Task: estimate the DFT-HSE06 result for magnesium on the boron site (Mg(B)) in zinc-blende boron nitride (charge 0, spin 1/2, about C3v symmetry, nucleus: B with 4 N at 1.55 to 1.57 Å, 2.74 Å from the atom with the most spin, mean of 3 alike) (remark: in a test radical the isotropic part was over 25% off the all-electron value).
Answer: principal ¹¹B hyperfine coupling constant of smallest magnitude -3.30 MHz, intermediate-magnitude principal value of A(¹¹B) -4.68 MHz, principal ¹¹B hyperfine coupling constant with the largest absolute value -5.41 MHz and core spin-polarisation contribution to the ¹¹B Fermi contact term 0.47 MHz